DFT results

We ran optB86b-vdW on BiClF2 [R3m] and found that its energy of formation is -2.04 eV per atom. We ran phonons alone in r2SCAN, at 300 K on cubic OsIr3Al4 [Im-3m] and found that its mean free path of electrons at 300 K in r2SCAN is 90.1 nm. When half-Heusler MgNiBi is calculated with r²SCAN, the net moment is 0.00 μB per atom. We ran r2SCAN, on the structure from HSE06, of the electrons alone, at long wavelengths on NaLuTi2O6 [R3] and found that its refractive index in r2SCAN is 2.120 and its birefringence in r2SCAN is 0.195. When LiBaBi2Br [P4/nmm] is calculated with r2SCAN+rVV10, the volume is 30.6 Å³ per atom. We ran r²SCAN on tetragonal CaMgIn4Sn2 [P4/mmm] and found that its energy of formation is -0.21 eV per atom. When orthorhombic YRuSi [Pnma] is calculated with PBEsol, the mean linear thermal expansion at 300 K in the full quasi-harmonic approximation by PBEsol is 8.7 10⁻⁶/K and the share of the other modes' expansion at 300 K that stiffening modes cancel, by PBEsol is 0.0 %. When Ca4BiSe2Br [Cmmm] is calculated with r2SCAN+rVV10, the volume is 28.7 Å³ per atom.